Computed values

Task: estimate the r²SCAN on r²SCAN+rVV10 geometries result for a surface Ru atom (bonded to 9 Ru, and to N of the adsorbate; 0.1 Å above the adsorbate-free surface's top heavy atom) beside intact adsorbed NH3 on pristine ruthenium (0001) substrate (coverage 0.99 per nm²).
Answer: net Bader charge of the ruthenium atom in the ground state 0.11 e and Bader atomic charge q(Ru) in the core-hole final state, hole charge counted -0.18 e